First-principles data

PBE predicts that the (010) surface of Ni2GeSi (P21/m) (3.4 Å film) has a work function of 4.54 eV.
RPBE predicts that a (001)-oriented film of VSi2 (about 10 Å thick, with Ta for the outermost V) has a work function of 3.58 eV.